| crystal | space group | case | method | result | measured |
|---|---|---|---|---|---|
| Mg2GeO4 | Fd-3m | on the lattice of Mg2SiO4 | PBE0 | computed direct gap Eg,dir 6.452 eV | Mg2GeO4 (spinel, Fd-3m): optical gap = 5.1 eV (film, spectroscopic ellipsometry) |
| TaPt3S3Se5 | P3m1 | - | rVV10 | elastic stiffness c33 36.76 GPa; elastic stiffness c44 18.84 GPa; isotropic Poisson ratio (VRH) 0.257 | - |